First-principles data

amorphous SiO2 with 4.1 OH per nm², reaction O-H* + Ru(chd)(CO)3 → O-Ru(CO)3(chd·H)* (Ru(chd)(CO)3 = tricarbonyl(1,3-cyclohexadiene)ruthenium) at a full inhibitor layer of acetic acid (bound by AcOH + OH* → C2H3O2* + H2O; 3.4 per nm²), less one molecule per cell,, 1.45 nm² cell / HSE06-D3(BJ)//r2SCAN+rVV10 (remark: not checked against measurements; an unconfirmed saddle; one patch of a glass that a learned potential made; the slab has a lower form) / transition-state energy relative to the separated reactants 0.91 eV / barrier height measured from the adsorbed state 1.60 eV / change in transition-state energy due to the inhibitor (inhibited − uninhibited, most favorable site on each) 1.04 eV
clean TiN(100), reaction [C4H7O]* + Ru(EtCp)2 → EtCp* + [C4H7O]Ru(EtCp)* (Ru(EtCp)2 = bis(ethylcyclopentadienyl)ruthenium) at a full inhibitor layer of butanal (bound by butanal → C4H7O* + ½ H2; 5.6 per nm²), less one molecule per cell,, 1.78 nm² supercell / r2SCAN+rVV10 (remark: not checked against measurements; from a constrained structure, not a true saddle) / transition-state energy relative to the separated reactants 3.68 eV / barrier height measured from the adsorbed state 4.37 eV
clean copper (111) surface, reaction Ru(EtCp)2 → C14H17Ru* + H* (by C-H scission; Ru(EtCp)2 = bis(ethylcyclopentadienyl)ruthenium) at a full inhibitor layer of hexafluoroacetylacetone (enol) (bound by Hhfac → C5HO2F6* + ½ H2; 2.7 per nm²), less one molecule per cell,, 1.48 nm² supercell / optB88-vdW//r2SCAN+rVV10 (remark: not checked against measurements; an unconfirmed saddle; the inhibitors move aside, over an unknown barrier) / transition-state energy relative to the separated reactants 0.42 eV / barrier height measured from the adsorbed state 1.94 eV / change in transition-state energy due to the inhibitor (inhibited − uninhibited, most favorable site on each) 0.25 eV
amorphous Si2N2O, reaction Si-O + HBr → Si-Br + H-O of one molecule with one Si-O bond, mean over 3 typical bonds / r2SCAN+rVV10 (remark: barely checked against measurements; a learned potential made the glass; probably about 0.2 eV too low, to judge by coupled cluster on molecules; many such bonds gave no path; at some sites the attacked bond doesn't fully break) / saddle-point energy (isolated molecule + pristine glass taken as zero) 3.55 eV / reaction barrier measured from the molecule's most stable state beside the bond 1.41 eV